Compound; Space group; Method; Incompressibility [GPa]
Ge₃TeSe₂; P3m1; r2SCAN+rVV10; 40
SnSe₅; C2/m; r2SCAN+rVV10; 33
Sr₉Ca₁₇CdO₂₇; R3m; r²SCAN; 108
cubic Ca₃AsN; -; r2SCAN+rVV10; 68
Na2Ga2GeS6; Fdd2; r²SCAN; 29
Sc3ZrGe3; R3c; r²SCAN; 95
Ca12V7TcO32; P1; r²SCAN; 88
KPtIn₃; Pnma; r2SCAN+rVV10; 49